Computed values

tetragonal TiZr₂O₆(1 0 0) (space group #136), 4.8 Å thick film by HSE06 -> VBM depth below vacuum 8.79 eV
triclinic ordered Pd₅Se₀.₅S₀.₅ (space group #2) by r2SCAN -> Debye characteristic temperature from elastic data 246.6 K
hexagonal CuFe₃Sc₂(101̄0) (space group #194), 8.3 Å thick film by HSE06 (remark: doubtful: it includes the strain energy of another functional's geometry) -> γ_surf 1.52 J/m^2
monoclinic Nb₆CP₂ (space group #12), neutral point defect V_Nb (3-fold site), periodic cell with 27 atoms by r2SCAN -> density of states within about 0.4 eV of the Fermi energy 0.496 states/eV per atom
tetragonal NiCoZr₂Sb₂(1 1 0) (space group #122), 4.3 Å thick film by r2SCAN -> average nearest-neighbor distance ⟨dNN⟩ 2.453 Å, extent of the slab's atomic coordinates along the surface normal 2.577 Å, shortest interatomic distance d_min 2.310 Å
triclinic W₂La₂O₉ (space group #2), point defect As_W (5-fold site), 1/4 substitution by PBEsol -> total spin moment per cell 1 Bohr magnetons, maximum local spin moment 0.377 Bohr magnetons
Be2H3BO5 (space group P1) by r²SCAN+D3(BJ) -> calculated band-gap energy 6.22 eV
tetragonal Al₄Ir₅W(1 1 0) (space group #123), 4.1 Å thick film by PBEsol -> calculated band-gap energy 0.00 eV
tetragonal IrRu(1 1 0) (space group #141), 9.4 Å thick film by PET-MAD-S 1.6 (machine-learned potential) -> γ_surf 3.14 J/m^2
KAlC2O6 (space group R-3), N substituting for O, 4.17% N by r2SCAN -> calculated highest occupied to lowest unoccupied eigenvalue gap 2.584 eV
Ta2Nb2CN (space group P3m1) by HSE06 -> calculated band-gap energy 0.00 eV
monoclinic BiY₃Te₂ (space group #12), point defect Sc_Y (site 2 of 2), 1/15 substitution by PBEsol -> lattice parameter a 7.481 Å, length of lattice vector b 12.96 Å, c 4.333 Å, ⟨dNN⟩ (dopant site, 6-fold coordination) 2.971 Å, lattice volume change on a per-atom basis -0.838 %
orthorhombic Ga₂Zn₃Ge₃N₈ (space group #35), point defect Bi_Ge (site 2 of 2), 1/6 substitution by r²SCAN+SOC -> density of states within about 0.4 eV of the Fermi energy 0.093 states/eV per atom
monoclinic AlIn₄ScN₆ (space group #5), neutral point defect V_N (next to 3 In and 1 Sc), periodic cell with 36 atoms by MS1 (remark: doubtful: the moment doesn't fit the electron count, so bands are partly filled on this k-mesh) -> calculated widest gap in the density of states around EF 1.294 eV, calculated highest occupied to lowest unoccupied eigenvalue gap 0.000 eV
rhombohedral Sc₃S₂(112̄0) (space group #166), 7.1 Å thick film by HISS -> calculated band-gap energy 0.00 eV
Cs2CaCdI6 (space group P-3m1), (10-10) surface, 7.1 Å film by LDA (remark: doubtful: it includes the strain energy of another functional's geometry) -> γ_surf 0.12 J/m^2
hexagonal NiMg(101̄0) (space group #194), 8.6 Å thick film by HSE06 (remark: doubtful: it includes the strain energy of another functional's geometry) -> γ_surf 1.38 J/m^2
trigonal Al₃NiCo₂(112̄0) (space group #156), 8.1 Å thick film by HSE06 -> density of states within about 0.2 eV of the Fermi energy 0.294 states/eV per atom, electron spin polarization in an energy window around EF 22.97 %, maximum local spin moment 2.013 Bohr magnetons
cubic InTi₃N (space group #221), point defect Si_Ti, 1/24 substitution by optB88-vdW -> maximum local spin moment 0.002 Bohr magnetons
rhombohedral Ga₃InN₂Sb₂(112̄0) (space group #160), 9.5 Å thick film by HSE06 -> calculated band-gap energy 0.16 eV
trigonal Sn₂In₇ (space group #162), neutral point defect V_In (next to 6 In and 6 Sn), periodic cell with 27 atoms by MS-PBEl -> density of states within about 0.4 eV of the Fermi energy 0.475 states/eV per atom
monoclinic Ti₅MgN₆ (space group #12), point defect W_Ti (site 3 of 3), 1/15 substitution by PBEsol -> substitution energy 3.07 eV
tetragonal PdCoLaSb₂(1 1 0) (space group #129), 9.0 Å thick film by vdW-DF2 -> density of states within about 0.2 eV of the Fermi energy 0.724 states/eV per atom
tetragonal Ca₂TeF₂ (space group #139), point defect La_Ca, 1/10 substitution by r2SCAN -> substitution energy 0.88 eV